Within HISS, a near-interface interstitial H atom in the HfO₂-on-GaN(0001) stack (in a-HfO₂, 4.6 Å from interface 2 with the N face (000-1) of GaN, relaxed with 1 O bond(s) at charge +1 and 3 Hf bond(s) at charge -1) (remark: one site in one model; the H stays a proton, with its electrons on the stack's own atoms; the same calculation in HSE06 missed its lab check) is found to have an effective correlation energy U (negative for negative-U behavior), charge state 0 of -2.52 eV.
Within HSE06, zinc on the hafnium site near the interface of a-HfO₂ on a-In₃GaZn₂O₈ (at a depth of 1.7 Å in amorphous HfO₂ from interface 2, 6-fold coordinated by O) (remark: one site in one model; involves a charge at which the stack's own anions bond to each other; not converged with the cell's size; this method missed its lab check) is found to have an effective correlation energy U (negative for negative-U behavior), charge state +1 of -0.94 eV and an effective correlation energy U (negative for negative-U behavior), charge state -1 of -0.61 eV.
a Si dangling bond (backed by two C and one O) near the interface of SiO2 on 3C-SiC(001) (0.7 Å into the 3C-SiC from interface 1) was studied in r2SCAN (remark: one site in one model; the same calculation in HSE06 failed its lab check), where its effective correlation energy U (negative for negative-U behavior), charge state 0 equals 1.52 eV.
interstitial H near the interface of amorphous La2O3 on amorphous SiO2 (2.4 Å into the amorphous SiO2 from interface 1, bonded to 1 O at charge +1, bonded to 1 Si at charge -1) was studied in TASK (remark: one site in one model; includes a wider rearrangement of the stack; not converged with the cell's size; the same calculation in HSE06 missed its lab check), where its effective correlation energy U (negative for negative-U behavior), charge state 0 equals -1.76 eV.
Within TASK, a V_As centre in the near-interface region of Al₂O₃ on cation-terminated In₀.₅Ga₀.₅As(001) (site 2.0 Å inside In₀.₅Ga₀.₅As from interface 1, where the upper (001) face of In₀.₅Ga₀.₅As, terminated by cations, meets Al₂O₃, with 2 Ga and 2 In nearest neighbours) (remark: one site in one model; includes a wider rearrangement of the stack; not converged with the cell's size; the same calculation in HSE06 missed its lab check) is found to have an effective correlation energy U (negative for negative-U behavior), charge state -2 of -0.75 eV.
a near-interface interstitial H atom in the Al₂SiO₅-on-GaN(0001) stack (5.1 Å from interface 2 toward the GaN bulk, N-polar GaN(000-1) in contact with Al₂SiO₅, +1 charge state bonded to 1 N, -1 charge state bonded to 3 Ga) was studied in HISS (remark: one site in one model; the same calculation in HSE06 missed its lab check), where its effective correlation energy U (negative for negative-U behavior), charge state 0 equals -2.76 eV.
Zn on Si's site near the interface of amorphous SiO₂ on amorphous InGaZnO₄ (model 2) (at a depth of 5.7 Å in amorphous SiO₂ from interface 2, 4-fold coordinated by O) was studied in HISS (remark: one site in one model; involves a charge at which the stack's own anions bond to each other; not converged with the cell's size; the same calculation in HSE06 missed its lab check), where its effective correlation energy U (negative for negative-U behavior), charge state -1 equals -0.22 eV.